DFT results

AlLuH5F in I4mm by PBEsol+D3(BJ) (remark: doubtful: the cell and its end members may not have kept one structure) → ΔH_mix relative to LuAlF6 (Fm-3m) and LuAlH6 (Fm-3m) -0.827 meV atom⁻¹